Simulation summary

## ordered Zn<sub>0.5</sub>Hg<sub>0.5</sub>S (I-42d, #122)
GGA-PBEsol results
compression modulus: 69 GPa